First-principles data

TaZrC (Pmmn, orthorhombic) was studied in DFT-r2SCAN, where its states at Fermi level with spin-orbit coupling equals 0.49 per eV per atom and its cohesive energy with spin-orbit coupling equals 7.52 eV/atom.